Simulation summary

With r2SCAN+rVV10, we obtain for HfO2:Y,Mo (12.5 and 6.25 cat%, respectively) in the monoclinic P21/c phase (0 GPa, Hf26Y4Mo2O64 quasirandom supercell, single configuration) a lattice angle β of 99.1 ° and a cell volume normalized per cation site of 34.70 Å³.
Calculations on Hf0.5Zr0.5O2:Ba,Nb (6.25 and 12.5 cat%, respectively) in the monoclinic P21/c phase (0 GPa, Hf13Zr13Nb4Ba2O64 quasirandom supercell, single configuration) with r2SCAN+rVV10 (remark: the monoclinic phase is strongly distorted) yield a lattice angle β of 98.2 ° and a cell volume normalized per cation site of 35.90 Å³.
With r2SCAN+rVV10, we obtain for HfO2:Mg,Mo (6.25 and 6.25 cat%, respectively) in the monoclinic P21/c phase (0 GPa, Hf28Mg2Mo2O64 quasirandom supercell, single configuration) a lattice angle β of 99.1 ° and a cell volume normalized per cation site of 33.89 Å³.
With r2SCAN+rVV10, we obtain for P21/c-phase Hf0.5Zr0.5O2 with 6.25% of the cation sites taken by Sc and 3.12% of the anion sites taken by Cl (0 GPa, Hf15Zr15Sc2O62Cl2 quasirandom supercell, single configuration) a lattice angle β of 98.9 ° and a cell volume normalized per cation site of 34.82 Å³.